With r²SCAN+rVV10, we obtain for wurtzite AlN with 16.7% Be and 16.7% Sn on the cation sublattice (fully relaxed, single Al32Be8Sn8N48 SQS) a longitudinal sound speed along c at open circuit of 9.36 km/s.
Calculations on Ni(CO)3 on Ni/Si-terminated NiSi(111) with r²SCAN+rVV10//rev-vdW-DF2 (remark: the same calculation in rev-vdW-DF2 missed its lab check; some starts fell apart, so it may be short-lived) yield a formation energy (against Ni(s), CH4(g), H2O(g) and H2(g)) of 5.21 eV.
Calculations on the aqueous conversion of [Mn(C6H5O7)(H2O)4]⁻ (octahedral, sextet, ligand bound by 2 carboxyl O, protonated at alcohol O) to [Mn(C6H5O7)(H2O)2]⁻ (trigonal bipyramidal, sextet, ligand bound by 1 alcohol OH and 2 carboxyl O, protonated at coordinated alcohol O) (balanced by liquid water; ligand, in any protonation state: citrate) with LC-ωPBE-D3(BJ)/SMD//B3LYP-D4 with no outer waters (remark: not checked against measurements) yield a standard Gibbs energy change at 25 °C of -18.4 kJ/mol.
Calculations on the reaction Al* + 3 F* + Ga(NMe2)3(g) → Al vacancy + AlF2(NMe2)(g) + GaF(NMe2)2(g) at a top Al atom (originally bonded to 5 F) on fivefold-coordinated site on the α-AlF3 (01-12) surface (surface unit cell of 1.92 nm²) with HSE06-D3(BJ)//r²SCAN+rVV10 (remark: r2SCAN+rVV10 missed its lab check on which materials etch) yield an overall reaction energy per atom removed of 5.38 eV.
With ωB97M-V/C-PCM//B3LYP-D4, we obtain for the aqueous cleavage of the Ge-Ge bond of GeH2F-GeH3 (a cluster model of germanium) by F⁻ (3 further explicit waters, etchant at 1 mol/L, direct path with no adduct) (remark: this method missed its lab check; the change with temperature is unreliable; ωB97M-V's barriers for Ge and SiGe are far above those from measured etch rates) a log10 of the Eyring rate per bond in s⁻¹ (80 °C, 1 mol/L of etchant) of -5.5.
Calculations on the gas-phase DEA channel In(OH)2 + e⁻ → In(OH)⁻ + OH with PBE0-D3(BJ)//ωB97X-D3(BJ) (remark: not checked against measurements) yield a thermochemical threshold energy at 0 K of 1.57 eV.
With HSE06 (partly with r²SCAN force constants) + T-matrix and Boltzmann transport, we obtain for a K_i center in diamond cubic silicon (defect charge +1, concentration 1e20 cm⁻³, carrier-phonon scattering not included) (remark: the same calculation in r2SCAN missed its lab check on dopants that give free carriers) a lattice thermal conductivity at 300 K (with only the defect's force-constant change, as if it had no mass) of 113 W/(m K).
With HSE06 on r²SCAN geometries (VASP), we obtain for substitutional As on the P site at the (111) intrinsic stacking fault in gallium phosphide (GaP) (No. 216) (in the q = 0 charge state) (remark: not checked against measurements) a segregation energy (on the site nearest the fault plane, negative if bound) of -0.009 eV.
Calculations on substitutional Mn on the Ir site at the (111) intrinsic stacking fault in iridium (Ir) (No. 225) with r²SCAN (remark: not checked against measurements) yield a segregation energy (on the site nearest the fault plane, negative if bound) of -0.261 eV.
With r²SCAN+rVV10, we obtain for a C atom (bonded to 2 H, N and C; C-N 1.41 Å, C-C 1.51 Å) of intact adsorbed NEt3 on Ru(0001) slab with an ordered (2×2) overlayer of O adatoms in threefold hcp positions (¼ monolayer) (at a coverage of 0.99/nm²) a shortest bond length C-H of 1.09 Å, a longest bond length C-H of 1.19 Å and a height above the adsorbate-free surface's top heavy atom of 1.9 Å.
Calculations on an In atom (bonded to 5 O; 2.92 Å from the defect) at an O vacancy (charge +2; the missing O was bonded to 1 In, 1 Ga and 1 Zn; nearest metals Zn at 2.4 Å, In at 2.9 Å, Ga at 3.2 Å, Ga at 3.3 Å and Ga at 3.4 Å) in amorphous oxide with a metal composition of In:Ga:Zn = 1:3:2 with r²SCAN (remark: not checked against measurements; a learned potential made the glass; without the cell's charged background, about 0.2 eV higher per unit of positive charge; with the core hole its sign may differ) yield an initial-state In 1s binding-energy shift (relative to its element's mean in the defect-free film) of 0.04 eV and an initial-state In 1s binding-energy shift (relative to the same atom without the defect) of 0.27 eV.
With ωB97M-V//r²SCAN+rVV10, we obtain for acetic acid adsorbed on amorphous WO3, OH coverage 4.1 nm⁻² (native WOx model) (1.46 nm² surface unit cell) (remark: not checked against measurements; one patch of a glass that a learned potential made) a molecular adsorption energy (negative if bound) of -1.08 eV.
Calculations on In-substituted wurtzite GaN (33.3% cation-site substitution) (zero stress, single Ga32In16N48 SQS, homogeneous polarization switching via the nonpolar h-BN-like phase) with GGA-PBEsol (remark: not checked against measurements) yield a switching barrier of 405.6 meV per formula unit, an energy of the reversed state relative to the start, with the dopants left in place of 0.1 meV per formula unit and a spontaneous polarization (half the charge switched along c) of 123.9 μC/cm².
With HSE06-D3(BJ)//r²SCAN+rVV10, we obtain for tricarbonyl(trimethylenemethane)ruthenium adsorbed on amorphous Si3N4 with 4.3 F and 4.3 NH per nm² (1.16 nm² cell) (remark: not checked against measurements; one patch of a glass that a learned potential made; the slab has a lower form) a molecular adsorption energy (negative if bound) of -0.77 eV.
Calculations on the reaction H* + H* → H2(g) (recombinative desorption) at facing atoms of two dimer rows (Si-H and Ge-H) on otherwise bare Si(001)-(2×1) (surface cell area 2.36 nm²) with transition-state theory on r²SCAN+rVV10 (remark: this method missed its lab check on barriers; a bare dimer is flat rather than buckled in some state; a spin crossing wasn't calculated; a state with two lone dangling bonds may have a lower, spin-polarized form) yield a log10 of the rate constant of crossing the barrier in s⁻¹ (400 °C) of -2.6, a log10 of the rate constant of crossing the barrier in s⁻¹ (600 °C) of 1.1, a log10 of the rate constant of crossing the barrier in s⁻¹ (800 °C) of 3.4 and a log10 of the rate constant of crossing the barrier in s⁻¹ (1000 °C) of 5.0.
Calculations on ion-pair dissociation of gaseous Mn(O2CH) into Mn⁺ and O2CH⁻ by electron impact with ωB97M-V//ωB97X-D3(BJ) (remark: not checked against measurements) yield a thermochemical threshold energy at 0 K of 7.69 eV.
With r²SCAN ΔSCF on r²SCAN+rVV10 geometries, we obtain for a surface Zr atom (bonded to 6 O, and to S of the adsorbate; 1.7 Å below the adsorbate-free surface's top heavy atom; one of 2 alike) beside the adsorbed product of the step OH* + EtSH → SEt* + H2O on hydroxyl-covered monoclinic ZrO2(-111) with a bridging OH density of 4.5 × 10¹⁴ cm⁻² (at a coverage of 0.75/nm²) (remark: its lab check passed, but had no case like this; its calibration, in a metal, may not carry over; the product may have lower forms; less sure for a transition metal in a compound) a core-level Zr 3d5/2 binding energy (from the vacuum level of the adsorbate-free surface, calibrated to one measured line) of 185.99 eV.
Calculations on AlB2-type ScB2 (P6/mmm) with GGA-PBEsol (remark: not checked against measurements) yield an electron-phonon coupling constant λ of 0.297, a transport electron-phonon coupling constant λ_tr (along a) of 0.337, a transport electron-phonon coupling constant λ_tr (along c) of 0.344 and a logarithmic average phonon energy ω_log of 54.6 meV.
With PBEsol ΔSCF on r²SCAN+rVV10 geometries, we obtain for an N atom (bonded to 2 C, and to 2 Mo of the surface) of intact adsorbed imidazole on Mo(110), with half a layer of O in threefold hollows (2×1) (coverage 0.89 per nm²) (remark: its lab check passed, but had no case like this; at best metastable, as a reacted form is lower) a core-level N 1s binding energy (from the Fermi level, calibrated to one measured line) of 399.83 eV.
With TASK, we obtain for Cr3Si-type AlMo3 (remark: not checked against measurements) a product ρλ of resistivity and mean free path (constant mean free path) of 14.6 ×10⁻¹⁶ Ω m².
Calculations on a Si atom (bonded to 3 O at 1.63 to 1.66 Å and 1 Si at 2.42 Å; 0.0 Å from the defect's centre; at the interface) at a Si dangling bond (backed by two O and one Si) (charge +1; at the interface) in a stack of atomistic model 2 of SiO2 on the (001) surface of silicon with PBEsol ΔSCF on HSE06 geometries (remark: atoms' shifts narrowly missed their lab check; one small model of the interface; the defect has rebonded away from its first site; the frozen core made Si's shifts 12% too large in test molecules) yield a core-level Si 2p binding-energy shift (relative to the same atom without the defect) of 0.89 eV, an initial-state part of the Si 2p shift (relative to the same atom without the defect) of 0.90 eV and a final-state (screening) part of the Si 2p shift (relative to the same atom without the defect) of -0.01 eV.
With ωB97M-V//ωB97X-D3(BJ), we obtain for gaseous TaH2F⁻ (anion of: fluorodihydridotantalum) (remark: a ground state's spin is unsure) a ground-state spin multiplicity of 4.
With optB88-vdW//rev-vdW-DF2, we obtain for SiCl2I adsorbed on Si-terminated NbSi2(10-12) (remark: the same calculation in rev-vdW-DF2 missed its lab check) a formation energy (against HCl(g), SiH4(g), HI(g) and H2(g)) of -3.56 eV.
Calculations on a P atom (bonded to 3 O of the surface) of reacted PCl3 (split into P (on O) and 3 × Cl (on Al)) on bare (0001) surface of α-Al2O3 (at a coverage of 0.73/nm²) with r²SCAN on r²SCAN+rVV10 geometries (remark: other products may be lower) yield a Bader charge of P (ground state) of 2.22 e, a Bader charge of P (with the core hole, counting its charge) of 2.04 e and an adsorbate's gain of Bader electrons with the core hole (which overstates the charge transfer) of 0.96.
With r²SCAN+rVV10, we obtain for the reaction Hf(NMe2)4 → Hf(NMe2)3* + NMe2* (Hf(NMe2)4 = tetrakis(dimethylamido)hafnium) at a full inhibitor layer of ethanol (bound by EtOH → C2H5O* + ½ H2; 6.7 per nm²) on W(110) (clean surface) (1.48 nm² surface unit cell) (remark: not checked against measurements; a higher saddle may lie on the way; the inhibitors move aside, over an unknown barrier) a transition-state energy (relative to the separated reactants) of 3.13 eV, an activation barrier (from the adsorbed state) of 3.86 eV and a shift of the transition-state energy by the inhibitor (inhibited less uninhibited surface, each at its best site) of 6.71 eV.
Calculations on H at a vacancy trap on the Mo sublattice of dimolybdenum carbide (Mo2C) (No. 60) (H coordination: 3 Mo + 1 C) with r²SCAN (remark: rough, from a coarse k-mesh) yield a relaxation volume of -2.5 Å³.
With GGA-PBEsol, we obtain for the band of the bend of OH bonded to Si (the 2nd highest in wavenumber of 3 such; one mode per cell) at the reacting site after the step O-H* + SiMe2(NMe2)2 → O-SiMe2(NMe2)* + HNMe2 on α-cristobalite SiO2(101) with 4.9 single silanols per nm² (1.6 nm² cell) (remark: not checked against measurements; the product may have lower forms; rough, from few k-points) an infrared intensity (per cell, summed over both in-plane directions) of 14 km/mol.
With GGA-PBEsol, we obtain for wurtzite AlN with 16.7% Zn and 16.7% Si on the cation sublattice (film orientation (0001), +2% biaxial strain, single quasi-random Al32Zn8Si8N48 supercell, mono-domain) (remark: not checked against measurements) an elastic constant C11 of 325 GPa, an elastic constant C12 of 105 GPa, an elastic constant C13 of 101 GPa, an elastic constant C33 of 311 GPa and an elastic constant C44 of 106 GPa.
With r²SCAN+rVV10, we obtain for a free-standing (-111) film of 5 cation layers cut from monoclinic (P21/c) Hf0.5Zr0.5O2 (Hf and Zr in alternate planes, with 4 × (O replaced by 2 F) on each face per 44 Å² cell) (remark: not checked against measurements) a change from the bulk in the spacing between cation layers 1 and 2 (counted from the face with the higher vacuum level) of 4.0 %, a change from the bulk in the spacing between cation layers 2 and 3 (counted from the face with the higher vacuum level) of 0.1 %, a change from the bulk in the spacing between cation layers 3 and 4 (counted from the face with the higher vacuum level) of 0.1 % and a change from the bulk in the spacing between cation layers 4 and 5 (counted from the face with the higher vacuum level) of 5.5 %.
With scalar-relativistic PBE0, we obtain for a neutral Ca atom interacting with a neutral Ta atom in vacuum (classical trajectories on the repulsive branch of the lowest potential curve found, at the stated c.m. energy) (remark: not checked against measurements) a momentum-transfer cross section (at 100 eV) of 4.24 Å², a momentum-transfer cross section (at 300 eV) of 2.63 Å², a momentum-transfer cross section (at 1000 eV) of 1.44 Å² and a momentum-transfer cross section (at 3000 eV) of 0.754 Å².
With transition-state theory on optB88-vdW//r²SCAN+rVV10, we obtain for HfCl4 adsorbed on a full inhibitor layer of trimethoxy(propyl)silane (bound by Si(nPr)(OMe)3 + H* → SiC5H13O2* + CH4O; 2.0 per nm²), less one molecule per cell, on amorphous TiO2 with 4.1×10¹⁴ OH/cm² (1.46 nm² surface unit cell) (remark: not checked against measurements; one patch of a glass that a learned potential made; with estimated vibrations) a Arrhenius activation energy of molecular desorption (250 °C) of 1.80 eV, a log10 of the rate constant of molecular desorption in s⁻¹ (150 °C) of -3.6, a log10 of the rate constant of molecular desorption in s⁻¹ (250 °C) of 0.5 and a log10 of the rate constant of molecular desorption in s⁻¹ (350 °C) of 3.3.
With HSE06-D3(BJ)//r²SCAN+rVV10, we obtain for the reaction SiCl4 → SiCl3* + Cl* on amorphous Si2N2O with surface coverages of 1.7 nm⁻² for NH2, 3.4 nm⁻² for OH and 3.4 nm⁻² for NH (1.18 nm² surface unit cell) (remark: not checked against measurements; its edge-sharing tetrahedra may be unusually reactive; one patch of a glass that a learned potential made; the slab has a lower form) a reaction energy (from the separated reactants to the adsorbed products) of -1.49 eV.